First-principles data

Task: estimate the r²SCAN+rVV10 result for rutile RuO$_{2}$ (remark: without LO-TO splitting).
Answer: ω$_{max}$(Γ) 720 cm-1
Measurements on RuO2 (P42/mnm) find a highest zone-centre phonon of 716 cm⁻¹ (rutile, single crystal, B2g, highest of Raman-active modes only, Raman scattering).